DFT results

P6/mmm NbAu2(10-11) on Ia-3 In2O3(110); r2SCAN+rVV10; minimum distance across the interface d_min: 1.80 Å; interfacial dipole shift: 0.46 eV